DFT results

compound & case & functional & remark & intrinsic activation energy of the surface step, from the adsorbed reactant [eV] \\
\hline
the reaction SiH4* → SiH3* + H* on Mo(110) precovered with 10.7 O per nm² & 1.12 nm² cell & RPBE//rev-vdW-DF2 & an adsorbed state may be short-lived; it may split as it lands; the layer has a lower arrangement that the search missed & 0.70 \\
reaction Ru(PhEt)(chd)* → Ru(chd)* + PhEt* on Ru(0001) & PhEt: ethylbenzene, chd: 1,3-cyclohexadiene & RPBE//rev-vdW-DF2 & the path may rise further; only an estimate, as no saddle converged; the reactant is unbound in this method, so this means little & 1.72 \\
surface reaction CCHCHCCCHO_ads → CCHCHCCCO_ads + H_ads on single-crystal Rh(211) & - & rev-vdW-DF2 & this method missed its lab check & 0.64 \\